First-principles data

Pt3Bi2Se2 [C2/m], (010) facet
functional: r²SCAN
adsorption energy of the undissociated H2O molecule with the r²SCAN meta-GGA: -0.25 eV